DFT results

Crystal & Symmetry & Theory & Incompressibility [GPa] \\
\hline
trigonal K2Al2Sb2O7 & P-3m1 & r²SCAN & 52 \\
Zr5Ge2 & C2/c & r²SCAN & 114 \\
Nd5GeS4 & I4/m & r2SCAN+rVV10 & 87 \\
Fe2CoB2 & P4/mbm & r²SCAN & 243 \\